* Re2Si (Cmcm): r2SCAN modulus of rigidity (G) 135 GPa, E-modulus 357 GPa
* LiMgNbO4 (P4122): r2SCAN modulus of rigidity (G) 51 GPa, E-modulus 134 GPa
* Hf2Nb2Fe7Rh (R3m): r2SCAN modulus of rigidity (G) 89 GPa, E-modulus 227 GPa
* HfZn3 (R-3m): r2SCAN modulus of rigidity (G) 38.5 GPa, E-modulus 104 GPa
* Ti5Sn2Si (I4/mcm): r2SCAN modulus of rigidity (G) 70 GPa, E-modulus 175 GPa
* CdTh4Te3 (Im-3m): r²SCAN+rVV10 modulus of rigidity (G) 21 GPa, E-modulus 58 GPa
* Li5Fe7O3F13 (P1): r²SCAN+U modulus of rigidity (G) 25 GPa, E-modulus 67 GPa
* NbMo2Mn2C (P41212): r2SCAN modulus of rigidity (G) 105 GPa, E-modulus 267 GPa
* La4Co5Ru (C2/m): PBEsol modulus of rigidity (G) 18 GPa, E-modulus 51 GPa
* Nb6Fe7Al16 (Fm-3m): r2SCAN modulus of rigidity (G) 95 GPa, E-modulus 233 GPa
* orthorhombic Bi2Se3: r²SCAN+D4 modulus of rigidity (G) 11 GPa, E-modulus 29 GPa; vs experiment: Bi2Se3 (R-3m): Young's modulus 70 GPa (film, on c-plane sapphire, approximate, Berkovich nanoindentation)
* TaNi4CuZn4 (R-3m): r2SCAN modulus of rigidity (G) 35 GPa, E-modulus 97 GPa
* YBeVO4 (P21/m): r2SCAN modulus of rigidity (G) 77 GPa, E-modulus 201 GPa
* K2Fe2O3 (P21/c): r²SCAN+U modulus of rigidity (G) 23 GPa, E-modulus 61 GPa
* SrBeGe (P63/mmc): r2SCAN modulus of rigidity (G) 49 GPa, E-modulus 114 GPa
* MnPdGa (P63/mmc): r2SCAN modulus of rigidity (G) 47 GPa, E-modulus 126 GPa
* Ti4Ta7Mn (P4/mmm): r2SCAN modulus of rigidity (G) 47 GPa, E-modulus 127 GPa
* Mg3Si4(BF4)6F16 (P-3): r2SCAN modulus of rigidity (G) 9 GPa, E-modulus 22 GPa
* TiTcO4 (P2/c): r²SCAN+U modulus of rigidity (G) 95 GPa, E-modulus 251 GPa
* Rb6Cu4Pd5S12 (C2/m): r²SCAN+rVV10 modulus of rigidity (G) 11 GPa, E-modulus 30 GPa
* Co3Si5 (I4/m): r2SCAN modulus of rigidity (G) 104 GPa, E-modulus 267 GPa
* Zr2TiMo5N3 (P4/mmm): r2SCAN modulus of rigidity (G) 147 GPa, E-modulus 374 GPa
* Ba8Nb7O24 (P3m1): r2SCAN modulus of rigidity (G) 58 GPa
* Rb8Sr6Lu6SnTe7O42 (R-3): r2SCAN modulus of rigidity (G) 92 GPa, E-modulus 227 GPa